Crystal & Symmetry & System & Theory & Remark & Result & lab value \\
\hline
Ho2NiAl8 & P4/mmm & - & DFT (r2SCAN) & 4f moments left out & magnetic moment 0.0 μB/atom & - \\
(01-15)-oriented Sc3Rh4Ga surface & R-3m & - & DFT (r2SCAN) & - & surface energy 1.9 J/m2 & - \\
HfAl & Pnma & - & DFT (r2SCAN) & - & shear modulus 58 GPa; Young's modulus 149 GPa & - \\
NdCoC2 & Cc & (010) surface & DFT (r2SCAN) & on (010), nearest to Co & barrier to splitting adsorbed NH3 in r2SCAN 0.41 eV; energy of NH3's fragments side by side in r2SCAN -1.37 eV; transition-state energy for splitting NH3 in r2SCAN -0.406 eV & - \\
(001)-oriented nickel ferrite surface & P4122 & - & DFT (r2SCAN) & - & adsorption energy of whole CH4 in r2SCAN -0.14 eV & - \\
Co3Ir & Pm-3m & - & DFT (r2SCAN) & - & formation energy 0.0 eV/atom & - \\
Ta13W3 & Amm2 & - & DFT (r2SCAN) & - & formation energy 0.0 eV/atom & - \\
TbNi4Cu & Cmmm & - & DFT (r2SCAN) & 4f moments left out; the magnetic order is undecided & largest atomic moment 0.29 μB; magnetisation 0.12 T; size of the spin polarisation at Fermi level 40 %; lead of parallel spins over the best other order 1 meV per magnetic atom & - \\
LiPdAl2 & Fm-3m & - & DFT (r2SCAN) & - & magnetic moment 0.0 μB/atom & - \\
(111)-oriented CuBe2GaTe4 surface & I-42m & - & r2SCAN+rVV10 & may be polar & surface energy 0.7 J/m2 & - \\
Ti3Sn & Pm-3m & non-spin-polarized & r2SCAN+rVV10 & - & formation energy -0.3 eV/atom & - \\
Cd5TeSe4 & I-4 & (211) surface & r2SCAN+rVV10 & - & surface energy 0.6 J/m2 & - \\
wurtzite MgTe & P63mc & (10-10) surface & DFT (r2SCAN) & - & ionization potential 6.1 eV & - \\
LaNd3Ga4O12 & Pm & - & hybrid DFT (HSE06) & 4f levels left out & theoretical band gap with spin-orbit coupling 5.54 eV & - \\
neodymium tantalate & C2/c & - & r2SCAN+rVV10 & - & bulk modulus 156 GPa & - \\
Y7Mn8SiTe8O48 & P1 & - & r2SCAN+U & - & volume 12 Å³/atom & - \\
AgCd2AlO4 & I-42m & - & DFT (r2SCAN) & - & density 6.14 g/cm³; energy above competing phases 93 meV/atom; cohesive energy 4.12 eV/atom & - \\
Sr4Al6O12Se & I-43m & (110) surface & DFT (r2SCAN) & - & surface energy 1.3 J/m2 & - \\
Ti6GaGe & P-6m2 & (0001) surface & RPBE & on the Ti3Ga side of (0001), O next to Ti, H to Ga and Ti & barrier to splitting adsorbed H2O in RPBE 0.20 eV; transition-state energy for splitting H2O in RPBE -0.28 eV; energy of H2O's fragments side by side in RPBE -2.02 eV & - \\
LaScGe3 & P63/mmc & - & DFT (r2SCAN) & - & largest atomic moment 0.16 μB; magnetisation 0.04 T; size of the spin polarisation at Fermi level 18 %; lead of parallel spins over the best other order 9 meV per magnetic atom & - \\
TlAsO2 & Cc & (010) surface & DFT (r2SCAN) & - & surface energy 0.1 J/m2 & - \\
LaMgAl3O7 & Cmm2 & - & r2SCAN+U, at the ground state's structure & - & estimated depth of Ce³⁺'s 5d level below the conduction band 0.31 eV & - \\
(110)-oriented zincblende mercury telluride surface & - & - & r2SCAN+rVV10 & - & ionization potential 5.0 eV & HgTe (F-43m): ionisation energy = 5.5 eV (photoelectric threshold) \\
(0001)-oriented Li2Si surface & R-3m & - & r2SCAN+rVV10 & - & surface energy 0.5 J/m2 & - \\